Computed values

cubic AlSc [Pm-3m] was studied in RPBE on rescaled r2SCAN geometries (remark: not checked against measurements), where its bulk Sharvin conductance per unit area in the [110] direction at 300 K equals 0.388 ×10¹⁵ S/m².